Computed values

Q: What does HSE06 give for a substitutional Ru impurity at the Al site (Ru_Al) in ordered AlSb0.75As0.25 (space group P-43m, cubic) (atomically ordered alloy)?
A: The zero-phonon line energy E_ZPL for capture of an electron by the defect with charge +1 is 1.02 eV, the reorganization energy for electron capture by the q = +1 defect is 0.13 eV, the average phonon energy ⟨ħω⟩ for electron trapping at a defect of charge +1 is 28 meV, the lower bound on the Huang–Rhys factor S for electron capture in charge state +1 is 4.6, the classical CC-diagram barrier to nonradiative electron trapping by a defect of charge +1 is 1.56 eV and the emission peak energy for radiative electron capture in charge state +1 is 0.89 eV.